DFT results

When tetragonal Ni9Ge2S2 (I-4m2) is calculated with r2SCAN, the free-carrier plasma frequency is 2.7 eV, the square root of the mean-square Fermi velocity is 0.25 ×10⁶ m/s, the sum of the spin-up and spin-down DOS at the Fermi energy is 0.57 per eV per atom, the dimensionless electron–phonon coupling (EPC) strength λ is 0.33, the transport EPC parameter is 0.39 and the λtr-weighted median phonon energy is 16 meV.
We ran PBEsol + SOC on hexagonal Hf3Cu4Ge2 (P-62m) and found that its free-carrier plasma frequency is 2.3 eV, its square root of the mean-square Fermi velocity is 0.28 ×10⁶ m/s, its sum of the spin-up and spin-down DOS at the Fermi energy is 0.39 per eV per atom, its dimensionless electron–phonon coupling (EPC) strength λ is 0.30, its transport EPC parameter is 0.32 and its λtr-weighted median phonon energy is 15 meV.
When MgCuSn (F-43m) is calculated with r2SCAN, the free-carrier plasma frequency is 7.1 eV, the square root of the mean-square Fermi velocity is 1.08 ×10⁶ m/s, the sum of the spin-up and spin-down DOS at the Fermi energy is 0.33 per eV per atom, the dimensionless electron–phonon coupling (EPC) strength λ is 0.28, the transport EPC parameter is 0.26 and the λtr-weighted median phonon energy is 17 meV.
We ran r2SCAN on tetragonal Sc2CoAl4Si2 (I4/mmm) and found that its free-carrier plasma frequency is 3.0 eV, its square root of the mean-square Fermi velocity is 0.51 ×10⁶ m/s, its logarithmic average phonon frequency ω_log is 27 meV, its coupling-weighted RMS phonon energy is 30 meV, its product λ⟨ω²⟩ of electron-phonon coupling strength and mean-square phonon energy is 150 meV² and its phonon energy ħω where cumulative λ(ω) reaches λ/2 is 27 meV.
When hexagonal YPdSn (P-62m) is calculated with r2SCAN, the free-carrier plasma frequency is 3.0 eV, the square root of the mean-square Fermi velocity is 0.47 ×10⁶ m/s, the sum of the spin-up and spin-down DOS at the Fermi energy is 0.34 per eV per atom, the dimensionless electron–phonon coupling (EPC) strength λ is 0.21, the transport EPC parameter is 0.24 and the λtr-weighted median phonon energy is 12 meV.
When trigonal ScZr3Sn2C2 (P3m1) is calculated with r2SCAN, the a-axis plasma energy is 4.7 eV and the c-axis plasma frequency is 2.7 eV.
We ran r2SCAN on α-Zr5Si4 and found that its a-axis plasma energy is 2.5 eV and its c-axis plasma frequency is 1.7 eV.
When orthorhombic NbRu6Al5 (Immm) is calculated with r2SCAN, the free-carrier plasma frequency is 4.2 eV, the square root of the mean-square Fermi velocity is 0.38 ×10⁶ m/s, the sum of the spin-up and spin-down DOS at the Fermi energy is 0.65 per eV per atom, the dimensionless electron–phonon coupling (EPC) strength λ is 0.29, the transport EPC parameter is 0.30 and the λtr-weighted median phonon energy is 21 meV.
We ran r2SCAN on tetragonal CaIr2Ge2 (I4/mmm) and found that its free-carrier plasma frequency is 4.3 eV, its square root of the mean-square Fermi velocity is 0.72 ×10⁶ m/s, its logarithmic average phonon frequency ω_log is 15 meV, its coupling-weighted RMS phonon energy is 19 meV, its product λ⟨ω²⟩ of electron-phonon coupling strength and mean-square phonon energy is 86 meV² and its phonon energy ħω where cumulative λ(ω) reaches λ/2 is 14 meV.
When orthorhombic Zr4C3O (Cmmm) is calculated with r2SCAN, the free-carrier plasma frequency is 4.9 eV, the square root of the mean-square Fermi velocity is 0.73 ×10⁶ m/s, the sum of the spin-up and spin-down DOS at the Fermi energy is 0.22 per eV per atom, the dimensionless electron–phonon coupling (EPC) strength λ is 0.40, the transport EPC parameter is 0.46 and the λtr-weighted median phonon energy is 34 meV.
We ran r2SCAN on monoclinic Zr6C3O2 (C2/m) and found that its free-carrier plasma frequency is 3.5 eV, its square root of the mean-square Fermi velocity is 0.49 ×10⁶ m/s, its sum of the spin-up and spin-down DOS at the Fermi energy is 0.27 per eV per atom, its dimensionless electron–phonon coupling (EPC) strength λ is 0.36, its transport EPC parameter is 0.37 and its λtr-weighted median phonon energy is 28 meV.
We ran r2SCAN on Y3MgRh3Zn2 (Amm2) and found that its a-axis plasma energy is 3.9 eV, its ħω_p,b is 3.4 eV and its c-axis plasma frequency is 3.6 eV.